Computed values

crystal	space group	theory	net magnetization [μ_B/atom]
trigonal Cu$_{2}$Pt$_{3}$Zn	P$\bar{3}$m1	r²SCAN	0.00